{"formula": "O-site N in amorphous In-Zn mixed oxide ([In]:[Zn] = 1:1)", "case": "threefold O site in the pristine host, with Zn at 1.96 Å and In at 2.02 and 2.14 Å", "xc": "r²SCAN", "remark": "a learned potential made the glass; not checked against measurements, and a related check on crystals missed; one site in one model", "energy of the oxygen vacancy filling reaction with half a molecule of N2 (defect charge 0 unfilled and -1 filled, Fermi level at the conduction band minimum, negative if favoured) [eV]": 1.44, "energy of the oxygen vacancy filling reaction with half a molecule of N2 (defect charge +2 unfilled and -1 filled, Fermi level at the conduction band minimum, negative if favoured) [eV]": 1.87}
{"formula": "Co(iPr-dad)2 adsorbed on Si-terminated CoSi2(111) precovered with 4.0 I per nm²", "case": "1.49 nm² cell, iPr-dad: 1,4-diisopropyl-1,4-diazabutadiene", "xc": "optB88-vdW//rev-vdW-DF2", "remark": "the same calculation in rev-vdW-DF2 missed its lab check on clean surfaces", "ΔE_ads (negative for stable adsorption) [eV]": -1.67, "change in adsorption energy relative to the clean surface (positive = weaker binding) [eV]": 0.04}
{"formula": "pristine am-InGaZnO4 surface", "case": "Cl atom (bonded to Ga of the surface) of reacted SiCl4 (split into Cl3Si (on O and Zn) and Cl (on Ga)), surface coverage 0.86 nm⁻²", "xc": "PBEsol ΔSCF on r2SCAN+rVV10 geometries", "remark": "its lab check passed, but had no case like this; one small patch, and a learned potential made the glass; other products may be lower", "Cl 2p3/2 binding energy (referenced to the vacuum level of the adsorbate-free surface, calibrated to one measured line) [eV]": 204.62}
{"formula": "step with initial state CF* and final state C* + F* on Mo (110)", "xc": "harmonic transition-state theory on r2SCAN+rVV10//rev-vdW-DF2", "remark": "the same calculation in rev-vdW-DF2 missed its lab check on barriers", "log10(k1/s⁻¹), forward step, T = 200 °C": 5.6, "log10(k1/s⁻¹), forward step, T = 300 °C": 6.9, "log10(k1/s⁻¹), forward step, T = 400 °C": 7.8, "base-10 logarithm of the per-site reverse rate constant in s⁻¹ at 300 °C and unit coverages": -7.8}
{"formula": "amorphous silicon oxycarbide with 9% C and no H (modelled as Si42C10O64)", "case": "reaction Si-C + NH3 → Si-NH2 + H-C of one molecule with one Si-C bond, at one 1.89 Å bond picked as typical, with the attacked Si bonded to 3 O and 1 C, and the leaving C to 4 Si at angles of 107°, 114° and 117° to the bond", "xc": "r2SCAN on r2SCAN+rVV10 geometries", "remark": "the same calculation in r2SCAN+rVV10 missed its lab check on reaction energies; the glass is a bond-switching model", "reaction energy relative to the gas-phase molecule and the pristine glass (negative = exothermic) [eV]": 1.93}
{"formula": "Pd2BaAs2", "sg": "I4/mmm", "case": "after r2SCAN structural relaxation", "xc": "r²SCAN", "a-axis ρ₀λ figure of merit in the constant-mean-free-path approximation [×10⁻¹⁶ Ω m²]": 14.6, "ρ₀λ product along c (constant mean free path approximation) [×10⁻¹⁶ Ω m²]": 48.2, "resistivity-mean free path product ρλ in the constant-λ approximation (from the orientationally averaged conductivity) [×10⁻¹⁶ Ω m²]": 19.0}
{"formula": "the gas-phase dissociative ionization e⁻ + (CH2SiH2)2 → C2H7Si2 (SMILES [CH]1[SiH2]C[SiH2]1) + H⁺ + 2 e⁻", "case": "parent molecule: 1,3-disilacyclobutane", "xc": "CCSD(T)//ωB97X-D3(BJ)", "remark": "not checked against measurements", "thermochemical reaction threshold ΔE(0 K) [eV]": 17.79}
{"formula": "gaseous SiH3N(CH3)2", "case": "p = 10 Pa, p(N2) = 100 Pa", "xc": "unimolecular rate theory on ωB97M(2)//PBE0-D3(BJ)", "remark": "the same calculation in ωB97M-V missed its lab check on main-group rates", "log10 of the total first-order rate constant for one-step unimolecular decomposition, in s⁻¹, at 100 °C": -23.7, "log10 of the total first-order rate constant for one-step unimolecular decomposition, in s⁻¹, at 200 °C": -15.8, "log10 of the total first-order rate constant for one-step unimolecular decomposition, in s⁻¹, at 300 °C": -10.6, "log10 of the total first-order rate constant for one-step unimolecular decomposition, in s⁻¹, at 400 °C": -7.0, "temperature for a total one-step unimolecular decomposition rate of 0.01 s⁻¹ [°C]": 600}
{"formula": "the gas-phase protolysis In(CH3)3 + HCl → In(CH3)2Cl + CH4", "xc": "r2SCAN-D4//ωB97X-D3(BJ)", "enthalpy change from reactants to products at 298 K [kJ/mol]": -171.5}
{"formula": "the reaction Hacac* → acac* + H* on Ir(211)", "case": "Hacac: acetylacetone (enol), acac: acetylacetonate", "xc": "RPBE//rev-vdW-DF2", "energy barrier for the surface reaction from the adsorbed initial state [eV]": 0.77, "saddle-point energy with respect to the gaseous reactant [eV]": -0.03}
{"formula": "a-In-Zn-O (cation ratio In:Zn = 1:3)", "case": "O atom (bonded to 2 In and 2 Zn; to 1 In and 3 Zn without the defect; 2.62 Å from the defect) at an O vacancy (charge +2; the missing O was bonded to 2 In and 2 Zn; nearest metals In at 2.2 Å, Zn at 2.5 Å, Zn at 2.5 Å, In at 2.7 Å and In at 3.2 Å)", "xc": "r²SCAN", "remark": "such values missed their lab check; a learned potential made the glass", "electric quadrupole coupling constant C_Q of the O-17 nucleus [MHz]": 3.50, "EFG asymmetry parameter η": 0.39}
{"formula": "amorphous Al2O3 with 7.2 F per nm²", "case": "Cl atom (bonded to Ti; Cl-Ti 2.17 Å) of intact adsorbed TiCl4, coverage 0.90 per nm²", "xc": "HSE06 ΔSCF on r2SCAN+rVV10 geometries", "remark": "its lab check passed, but had no case like this; one small patch, and a learned potential made the glass; the surface is metastable, as it has a lower form; partly dissociated, with a bond stretched by over 18%; a bond of the surface opens", "Cl 2p3/2 binding energy (referenced to the vacuum level of the adsorbate-free surface, calibrated to one measured line) [eV]": 205.24}
{"formula": "polar orthorhombic (Pca21) Hf0.5Zr0.5O2 with Pb on 6.25% of the cation sites and compensating vacancies on 3.12% of the O sites", "case": "zero stress, single Hf15Zr15Pb2O62 SQS, lowest-energy unconstrained switching path found, 32 f.u. reversed", "xc": "r²SCAN", "remark": "not checked against measurements", "polarization switching barrier [meV per formula unit]": 34.8}
{"formula": "Si0.5Ge0.5(100)-(2×1), with one Cl on each dimer atom", "case": "etch step (*Ge)(*GeCl)(*Si)SiCl + Cl2(g) → (*Ge)(*Si)SiCl2 + *GeCl2 (Cl2 breaking the Si-Ge dimer bond), in-plane supercell area: 1.22 nm2", "xc": "HSE06-D3(BJ)//r2SCAN+rVV10 with a ωB97M-V cluster correction", "remark": "not checked against measurements; one random arrangement of the alloy", "E_ads of the reactant prior to reaction (more negative = stronger binding) [eV]": -0.19, "reaction energy from the separated reactants to the product [eV]": -1.80}
{"formula": "AlBrCl adsorbed on Al-terminated Al3Ta(110)", "xc": "rev-vdW-DF2", "smallest bond length between Al of the adsorbate and Ta of the surface [Å]": 2.61, "nearest-neighbour distance from adsorbate Al to surface Al [Å]": 2.90, "smallest bond length between Br of the adsorbate and Al of the surface [Å]": 2.90, "smallest bond length between Cl of the adsorbate and Al of the surface [Å]": 2.70, "adsorbate Al–Br bond length [Å]": 2.37, "adsorbate Al–Cl bond length [Å]": 2.22}
{"formula": "beta-Si3N4", "case": "oxygen interstitial (O(i)), charge -1, spin 1/2, about Cs symmetry, nucleus: N with 3 Si at 1.74 to 1.75 Å, 2.5 Å from the atom with the most spin", "xc": "r2SCAN on HSE06 geometries", "remark": "this charge is never the stable one", "¹⁴N quadrupole coupling constant e²qQ/h [MHz]": -2.29, "spin density integrated over the atom's Voronoi cell [electrons]": 0.068}
{"formula": "gas-phase reaction Rh(acac)(C2H4)2 → Rh(C2H4)2 + acac", "case": "acac: acetylacetonato", "xc": "PBE0-D3(BJ)", "remark": "not checked against measurements", "DH_298 (bond dissociation enthalpy) [kJ/mol]": 351.1, "reaction entropy change at 298 K, 1 bar [J/(mol K)]": 225}
{"formula": "splitting of an adsorbed CCHCHC molecule into 2 CHC adspecies on N/Ti-terminated TiN(100)", "xc": "r2SCAN+rVV10//rev-vdW-DF2", "remark": "not checked against measurements", "energy change of the surface reaction, each species adsorbed on its own [eV]": 0.97}
{"formula": "polar Pca2_1 Hf0.5Zr0.5O2(001) slab between the V faces of two VN(111) electrodes shorted together", "case": "8 cation planes thick, ordered alloy, rock-salt VN strained to fit the film, abrupt single-domain model, polarization counted from cubic fluorite, at the interface that the polarization points toward", "xc": "r2SCAN+rVV10", "remark": "not checked against measurements", "areal density of O(film)–V(electrode) contacts [per nm²]": 10.1, "length of the shortest contact between oxygen in the film and vanadium in the electrode [Å]": 1.97, "average O(film)–V(electrode) bond length [Å]": 2.05, "areal density of Zr(film)–V(electrode) contacts [per nm²]": 12.6, "length of the shortest contact between zirconium in the film and vanadium in the electrode [Å]": 2.73, "average Zr(film)–V(electrode) bond length [Å]": 3.14}
{"formula": "the aqueous cleavage of the Ge-Si bond of Ge(OSiH3)2(SiH3)-SiH3 (a cluster model of SiGe under its native oxide) by water", "case": "3 further explicit waters, in pure water, direct path with no adduct", "xc": "r2SCAN-D4/SMD//B3LYP-D4", "remark": "this method missed its lab check; ωB97M-V's barriers for Ge and SiGe are far above those from measured etch rates", "ΔG‡ at 25 °C (maximum rise in G from the reactants or any prior minimum) [kJ/mol]": 149.2, "decadic logarithm of the Eyring–Polanyi rate per bond in s⁻¹ at 25 °C in neat water": -13.3}
{"formula": "gaseous CBr3", "case": "name: tribromomethyl radical", "xc": "r2SCAN-D4//ωB97X-D3(BJ)", "adiabatic ionization energy (AIE) [eV]": 7.79}
{"formula": "Cl⁻ production by DEA to gas-phase GaClBr with GaBr as the neutral fragment", "xc": "B2GP-PLYP-D3(BJ)//ωB97X-D3(BJ)", "remark": "not checked against measurements", "thermochemical reaction threshold ΔE(0 K) [eV]": -1.44}
{"formula": "C54-TiSi2", "case": "tin at the titanium position (Sn(Ti))", "xc": "r²SCAN", "remark": "not checked against measurements", "defect relaxation volume [Å3]": 11.1, "slope of the defect formation energy versus biaxial strain in the (001) plane (tensile positive) [meV/%]": -126, "strain coefficient of the formation energy for uniaxial stress along [100], tension positive [meV/%]": -20}
{"formula": "the fcc Rh(111) / 1 atomic plane of hcp Ru(0001) / fcc Rh(111) junction", "case": "listed from the bottom up, strained by up to 0.4%, close-packed rows parallel, the two leads twinned", "xc": "GGA-PBEsol", "remark": "the same calculation in r2SCAN missed its lab check; an idealized interface", "Wad (Ru/upper Rh) [J/m2]": 5.60}